Task: estimate the transition-state theory on RPBE//r²SCAN+rVV10 result for the etch step (*O)3Si(OH) + H2O(g) → (*O)2Si(OH)2 + *OH (H2O breaking the Si-O back bond) on a-SiO2 with a free-OH surface coverage of 1.4 groups/nm² (Si site, reactant r(Si-O) = 1.62, 1.63, 1.65, 1.66 Å, rupture of the 1.66 Å bond, A_cell = 1.45 nm²) (remark: r2SCAN+rVV10 missed its lab check on barriers; one patch of a glass that a learned potential made; one site of one small amorphous model; the surface is metastable, as it has a lower form).
Answer: log10 of the reaction rate per free site in s⁻¹ from the gas phase at 1 Torr and 250 °C -3.6 and log10 of the reaction rate per free site in s⁻¹ from the gas phase at 1 Torr and 600 °C -1.3

Q: What does transition-state theory on r²SCAN+rVV10 give for the etch step (*N)2(*NH)SiF + FNO(g) → (*N)2SiF2 + *NH(NO) (FNO breaking the Si-N back bond (to *NH)) on β-Si3N4(0001) with 6.0 F and 6.0 NH per nm² (1.50 nm² cell) (remark: this method missed its lab check on barriers; a lower path may exist)?
A: The log10 of the reaction rate per free site in s⁻¹ from the gas phase at 1 Torr and 25 °C is -14.6, the log10 of the reaction rate per free site in s⁻¹ from the gas phase at 1 Torr and 250 °C is -8.2, the log10 of the reaction rate per free site in s⁻¹ from the gas phase at 1 Torr and 600 °C is -4.7, the log10 of the elementary-step rate constant in s⁻¹ from the adsorbed state at T = 25 °C is -10.1, the log10 of the elementary-step rate constant in s⁻¹ from the adsorbed state at T = 250 °C is -1.4 and the log10 of the elementary-step rate constant in s⁻¹ from the adsorbed state at T = 600 °C is 3.2.